DFT results

r²SCAN+rVV10 gives the (001) surface of K16Hg5Te8 in P4/mmm (remark: may be polar) a surface energy per unit area of 0.83 J m-2.
r2SCAN meta-GGA gives Y9Co8Al7(10-1) surface in Pm a surface energy per unit area of 1.32 J m-2.
r2SCAN meta-GGA predicts that PtCu2Ag5(112) surface in P4/mmm has a surface energy per unit area of 1.10 J m-2.
r2SCAN meta-GGA gives the (10-17) surface of Li2TlBiMgSe4 in R3m a surface energy per unit area of 0.34 J m-2.